First-principles data

1. TiN(100) clean surface, reaction WCl5 → WCl4* + Cl* (dissociative adsorption), 1.16 nm² cell: r²SCAN+rVV10 (remark: its electronic state is in doubt) Bader charge of the reacting Ti atom at the transition state 1.77 e, Bader charge of the reacting N atom at the transition state -1.79 e, Bader charge of the reacting W atom at the transition state 1.50 e, Bader charge of the reacting Cl atom at the transition state -0.67 e